PBE+U run on GdLaSiP9 [P2_1/m, #11] finished: volume = 21.3 Å³ per atom
MACE-MPA-0 (machine-learned potential) run on ordered Zr0.75Ti0.25O2 [I-42m, #121], -1.5% biaxial strain in the (001) plane finished: energy relative to the unstrained cell = 7.474 meV/atom, mean in-plane stress, positive in tension = -6.989 GPa
DFT-PBE run on WTi2VO8 [Pmmm], -1.5% uniaxial strain along [100], other dimensions held finished: mean distance to the nearest neighbour = 1.958 Å, shortest distance from O to its first shell of neighbours = 1.941 Å, longest distance from O to its first shell of neighbours = 2.023 Å
rev-vdW-DF2 run on ScGe2SbTe5 [P3m1, #156], -1% biaxial strain in the (0001) plane finished: lattice constant a = 4.172 Å, lattice constant c = 17.20 Å, density = 6.085 g/cm³, mean distance to the nearest neighbour = 2.921 Å, shortest distance from Te to its first shell of neighbours = 2.878 Å, longest distance from Te to its first shell of neighbours = 3.257 Å
PBE+D3(BJ) run on SnPtS3Se [P3m1, #156], -0.8% biaxial strain in the (0001) plane finished: lattice constant a = 3.618 Å, lattice constant c = 11.13 Å, density = 6.431 g/cm³, mean distance to the nearest neighbour = 2.504 Å, shortest distance from S to its first shell of neighbours = 2.403 Å, longest distance from S to its first shell of neighbours = 2.574 Å
AM05 run on ZrPtPd2Ge2 [P2/m, #10] finished: density of states within about 0.4 eV of the Fermi level = 0.595 states/eV per atom
PW91 run on ordered NiGe0.25Si0.75 [R3, #146], -1% biaxial strain in the (0001) plane finished: density of states within about 0.2 eV of the Fermi level = 0.363 states/eV per atom
PW91 run on NbMoS4, sheet, -0.75% uniaxial strain in its plane, at right angles to a shortest lattice vector finished: work function = 6.04 eV
DFT-r2SCAN run on SrAg4PSb [R3m, #160] finished: density of states within about 0.2 eV of the Fermi level = 0.136 states/eV per atom
PW91 run on HgSrN [P4_2/mmc, #131] finished: density of states within about 0.2 eV of the Fermi level = 0.304 states/eV per atom
DFT (LDA) run on ordered Zr0.5Ti0.5Sn [Pmn2_1, #31] finished: density of states within about 0.2 eV of the Fermi level = 0.381 states/eV per atom
PBE+D3(BJ) run on Cd2BeS2Se [P3m1, #156] finished: energy of formation = -0.61 eV per atom
PBEsol+D3(BJ) run on wurtzite ZnS [P6_3mc, #186], -1% biaxial strain in the (0001) plane finished: computed band gap = 2.08 eV [expt.: unstrained ZnS (2H, P63mc): band gap = 3.91 eV (2 K, gap at Gamma)]
PET-OMat-S (machine-learned potential) run on Fe2Co3Ni3 [R-3m, #166] finished: volume = 11.2 Å³ per atom
DFT-PBEsol run on ordered ZrS1.6Se0.4 [P-3m1, #164] (remark: doubtful: it includes the strain energy of another functional's geometry) finished: energy of formation = -1.57 eV per atom
r2SCAN+D3(BJ)-ATM run on HfSi3O8 [P2/m] finished: elastic Debye temperature = 863.3 K